| Crystal | Symmetry | System | Method | Remark | Result |
|---|---|---|---|---|---|
| 4H-SiC | P63mc | Cd on Si's site, 4H polytype, charge 0, spin 1, on the hexagonal site of Si, about Cs symmetry, nucleus: Cd with 4 C at 2.11 to 2.20 Å, part of the defect, 2.18 Å from the atom with the most spin | r²SCAN on HSE06 geometries | - | N↑ − N↓ in the atom's Voronoi cell 0.149 electrons |
| diamond cubic elemental silicon | Fd-3m | Cr_i-Au_Si associate, charge -1, spin 2, about Cs symmetry, nucleus: Si with 4 Si at 2.32 to 2.36 Å, 4.83 Å from the atom with the most spin | hybrid DFT (HSE06) | sensitive to the k-mesh | N↑ − N↓ in the atom's Voronoi cell 0.025 electrons; s-orbital spin population in the atom's PAW sphere 0.006 electrons; p contribution to the site's PAW-sphere spin magnetisation 0.006 electrons; atomic d spin population ρ_d (PAW sphere) 0.002 electrons |
| ferroelectric orthorhombic hafnium dioxide | - | Y_Hf-Ti_Hf associate, charge 0, spin 1/2, about C1 symmetry, nucleus: Y with 7 O at 2.14 to 2.55 Å, part of the defect, 4.67 Å from the atom with the most spin | r²SCAN on HSE06 geometries | a lower, rearranged state exists; the electron may be partly the host's own | N↑ − N↓ in the atom's Voronoi cell 0.003 electrons |
| hexagonal lanthanum(III) oxide | - | Hf_La-Hf_La associate, charge +1, spin 1/2, about C1 symmetry, nucleus: La with 7 O at 2.38 to 2.73 Å, 3.99 Å from the atom with the most spin | hybrid DFT (HSE06) | this charge is never the stable one | N↑ − N↓ in the atom's Voronoi cell 0.006 electrons; atomic d spin population ρ_d (PAW sphere) 0.003 electrons; f-electron spin density integrated over the atomic PAW sphere 0.001 electrons |
| zircon-type hafnium(IV) silicate | - | Al_Si-Al_Si associate, charge -1, spin 1/2, about Cs symmetry, nucleus: Hf with 8 O at 2.09 to 2.33 Å, 2.33 Å from the atom with the most spin | DD-PBE0 on HSE06 geometries | this charge is never the stable one | N↑ − N↓ in the atom's Voronoi cell -0.009 electrons |
| ZB indium monophosphide | - | H_i-Si_In associate, charge +1, spin 1/2, about C3v symmetry, nucleus: Si with 1 H at 1.75 Å and 3 P at 2.27 Å, part of the defect, 3.33 Å from the atom with the most spin | DD-PBE0 on HSE06 geometries | this charge is never the stable one | N↑ − N↓ in the atom's Voronoi cell 0.236 electrons |
| zinc-blende gallium monoarsenide | F-43m | V_As-Ga_As associate, charge +2, spin 1/2, about Cs symmetry, nucleus: Ga with 3 As at 2.43 to 2.47 Å and 1 Ga at 2.46 Å, 2.46 Å from the atom with the most spin, mean of 2 alike | hybrid DFT (HSE06) | probably depends on the cell's size | N↑ − N↓ in the atom's Voronoi cell 0.134 electrons; s-orbital spin population in the atom's PAW sphere 0.020 electrons; p contribution to the site's PAW-sphere spin magnetisation 0.103 electrons; atomic d spin population ρ_d (PAW sphere) 0.009 electrons |
| zinc-blende SiGe | F-43m | point defect Co_Si, an ordered alloy, charge -1, spin 1, about Cs symmetry, nucleus: Ge with 3 Si at 2.39 to 2.41 Å and 1 Co at 2.41 Å, 2.41 Å from the atom with the most spin | r²SCAN on HSE06 geometries | - | N↑ − N↓ in the atom's Voronoi cell -0.108 electrons |